Simulation summary

rev-vdW-DF2 run on Co(Me-amd)2 adsorbed on Si-terminated CoSi2(111), Me-amd: N,N'-dimethylacetamidinate finished: shortest bond from adsorbate Co to surface Si = 2.19 Å, shortest bond from adsorbate Co to surface Co = 2.57 Å, shortest bond from adsorbate N to surface Si = 1.83 Å, longest C-N bond length within the adsorbate = 1.46 Å, C-C bond length within the adsorbate = 1.50 Å, longest Co-N bond length within the adsorbate = 2.01 Å